{"formula": "hexagonal Fe4 Mn1 Nb1", "sg": "P6̄m2", "xc": "DFT (PBEsol)", "magnetic moment per atom [Bohr magnetons per atom]": 1.4}
{"formula": "tetragonal Co1 O6 Sr2 V1", "sg": "P4/mmm", "case": "under an applied pressure of 8 GPa", "xc": "DFT-LDA", "remark": "doubtful", "magnetic moment per atom [Bohr magnetons per atom]": 0.2}
{"formula": "orthorhombic Co2 Ge1", "sg": "Pnma", "case": "uniaxially strained by -2.25% along [100], zero transverse strain", "xc": "DFT (PBE)", "magnetic moment per atom [Bohr magnetons per atom]": 0.4}
{"formula": "cubic Cl6 Cs2 Re1", "sg": "Fm3̄m", "xc": "DFT-LDA", "magnetic moment per atom [Bohr magnetons per atom]": 0.3}